In2AlAs3 [Cc] by r2SCAN+rVV10 -> volume per atom 26.1 Å³ per atom